DFT results

1. HfZr3P3O (space group Immm): r2SCAN ΔE$_f$ -1.6 eV/atom
2. reidite (ZrSiO4) (space group I41/a): PBEsol ΔE$_f$ -3.2 eV/atom; vs measured: ZrSiO4 (zircon, I41/amd): formation enthalpy = -2033.4 kJ/mol (298 K)
3. Cd4HgS5 (space group Imm2): LDA (remark: doubtful: it includes the strain energy of another functional's geometry) ΔE$_f$ -0.6 eV/atom
4. Ti$_4$GaGeN$_2$ (space group P$\bar{6}$m2): vdW-DF3-opt1 (remark: doubtful: it includes the strain energy of another functional's geometry) ΔE$_f$ -1.4 eV/atom
5. Cd$_3$In$_2$O$_6$ (space group R3m): optB86b-vdW (remark: doubtful: it includes the strain energy of another functional's geometry) ΔE$_f$ -1.4 eV/atom
6. ordered Mg$_{0.2}$Cd$_{0.2}$Hg$_{0.6}$Te (space group Imm2): PBEsol ΔE$_f$ -0.3 eV/atom
7. La$_4$PtSeS$_2$ (space group Imma): HSE06 (remark: doubtful: it includes the strain energy of another functional's geometry) ΔE$_f$ -2.0 eV/atom
8. Ga4Se3S (space group Cm), sheet, 1 layer: r2SCAN (remark: doubtful: it includes the strain energy of another functional's geometry) ΔE$_f$ -0.7 eV/atom
9. TiTa$_3$Nb$_2$Ge$_3$ (space group R3): PET-OMat-S (machine-learned potential) ΔE$_f$ 0.0 eV/atom
10. Au$_5$Cu$_2$ (space group C2/c): GAM (remark: doubtful: it includes the strain energy of another functional's geometry) ΔE$_f$ 0.0 eV/atom
11. Nb$_3$Te$_2$ (space group I4/mmm), isolated sheet, 1 ML: r2SCAN+rVV10 (remark: doubtful: it includes the strain energy of another functional's geometry) ΔE$_f$ -0.3 eV/atom
12. Sr4S3 (space group R-3m): MS0 (remark: doubtful: it includes the strain energy of another functional's geometry) ΔE$_f$ -2.0 eV/atom
13. Ti$_3$Cu$_4$Si$_2$ (space group P$\bar{6}$2m): vdW-DF3-opt2 (remark: doubtful: it includes the strain energy of another functional's geometry) ΔE$_f$ -0.4 eV/atom
14. Ge$_2$Sn$_4$S$_4$TeSe (space group Cm): PBEsol ΔE$_f$ -0.3 eV/atom
15. KRb3Cu2Au2Cl4Br8 (space group P-4m2): r2SCAN ΔE$_f$ -1.2 eV/atom
16. Rh$_3$Ga$_2$S$_2$ (space group R$\bar{3}$m): HSE06 ΔE$_f$ -0.7 eV/atom